{"formula": "AuBaMg₃", "sg": "P2₁/m, monoclinic", "xc": "r2SCAN meta-GGA", "nearest neighbours (Mg–Au) [Å]": 2.79, "nearest neighbours (Ba–Au) [Å]": 3.27}
{"formula": "Bi₂CaLi₂Sr", "sg": "P3̄m1, trigonal", "xc": "r2SCAN+rVV10", "nearest neighbours (Li–Bi) [Å]": 2.81, "nearest neighbours (Li–Ca) [Å]": 3.19, "nearest neighbours (Sr–Bi) [Å]": 3.52}
{"formula": "EuO₈TiV₂", "sg": "C2, monoclinic", "xc": "r2SCAN meta-GGA", "nearest neighbours (V–O) [Å]": 1.66, "nearest neighbours (Ti–O) [Å]": 1.93, "nearest neighbours (Eu–O) [Å]": 2.46}
{"formula": "AlCa₂Pd₂", "sg": "Immm, orthorhombic", "xc": "r2SCAN meta-GGA", "nearest neighbours (Pd–Al) [Å]": 2.52, "nearest neighbours (Ca–Pd) [Å]": 3.09}
{"formula": "NaLi3V4O12", "sg": "C2", "xc": "r2SCAN meta-GGA", "nearest neighbours (V–O) [Å]": 1.64, "nearest neighbours (Li–O) [Å]": 1.92, "nearest neighbours (Na–O) [Å]": 2.30}
{"formula": "FeGaNiO₄", "sg": "P4₁22, tetragonal", "xc": "r2SCAN+U", "nearest neighbours (Ga–O) [Å]": 1.86, "nearest neighbours (Fe–O) [Å]": 1.99, "nearest neighbours (Ni–O) [Å]": 2.05}
{"formula": "cubic double perovskite AgCs₂I₆Sb", "xc": "r2SCAN+rVV10", "nearest neighbours (Ag–I) [Å]": 2.95, "nearest neighbours (Sb–I) [Å]": 3.00, "nearest neighbours (Cs–I) [Å]": 4.21}
{"formula": "Th(HSO4)2(SO4)", "sg": "P-1", "xc": "r2SCAN meta-GGA", "nearest neighbours (H–O) [Å]": 0.98, "nearest neighbours (S–O) [Å]": 1.45, "nearest neighbours (Th–O) [Å]": 2.35}
{"formula": "C₁₀H₈Dy₂N₄O₁₄S", "sg": "C2/c, monoclinic", "xc": "r2SCAN+rVV10", "nearest neighbours (Dy–O) [Å]": 2.28}
{"formula": "Br₅Hg₂Rb", "sg": "P2₁/m, monoclinic", "xc": "r2SCAN+rVV10", "nearest neighbours (Hg–Br) [Å]": 2.46, "nearest neighbours (Rb–Br) [Å]": 3.56}
{"formula": "AgSeS", "sg": "P2/m", "xc": "r2SCAN meta-GGA", "nearest neighbours (S–S) [Å]": 2.02, "nearest neighbours (Se–Se) [Å]": 2.30, "nearest neighbours (Ag–Se) [Å]": 2.69}
{"formula": "Ca₂GeMg₂Si", "sg": "P4mm, tetragonal", "xc": "r2SCAN meta-GGA", "nearest neighbours (Mg–Si) [Å]": 2.76, "nearest neighbours (Mg–Ge) [Å]": 2.78, "nearest neighbours (Ca–Ge) [Å]": 3.07, "nearest neighbours (Ca–Si) [Å]": 3.09}
{"formula": "CaCuFTe", "sg": "P4/nmm, tetragonal", "xc": "r2SCAN meta-GGA", "nearest neighbours (Ca–F) [Å]": 2.38, "nearest neighbours (Cu–Te) [Å]": 2.65}
{"formula": "beta-Al₃Dy", "xc": "r2SCAN meta-GGA", "nearest neighbours (Al–Al) [Å]": 2.71, "nearest neighbours (Dy–Al) [Å]": 2.96}
{"formula": "CuGaI3Br", "sg": "P1", "xc": "r2SCAN+rVV10", "nearest neighbours (Ga–Br) [Å]": 2.38, "nearest neighbours (Cu–Br) [Å]": 2.47, "nearest neighbours (Ga–I) [Å]": 2.57}
{"formula": "BiPt₂Sr₂", "sg": "C2/c, monoclinic", "xc": "r2SCAN+rVV10", "nearest neighbours (Pt–Pt) [Å]": 2.65, "nearest neighbours (Pt–Bi) [Å]": 2.80, "nearest neighbours (Sr–Pt) [Å]": 3.15}